DFT results

compound & symmetry & case & theory & remark & dimensionless Huang–Rhys coupling constant S for the defect relaxing in charge state -1 from its charge -2 geometry & ħω_eff, charge state q = -1, along the -1/-2 configuration coordinate [meV] & dimensionless Huang–Rhys coupling constant S for the defect relaxing in charge state -2 from its charge -1 geometry & ħω_eff, charge state q = -2, along the -1/-2 configuration coordinate [meV] & photoluminescence linewidth at 0 K for recombination of a valence-band hole with the defect in charge state -2 [eV] \\
\hline
quartz (O2Si) & #154 & B_Si-P_Si pair, net spin 1 μB at charge -1 and 0 μB at charge -2, in a metastable form at charge -1 & HISS & one charge is never the lowest (negative U); the pair isn't bound at some charges; one vibration describes it poorly; such values missed their lab check & 67 & 44 & 53 & 54 & 0.51 \\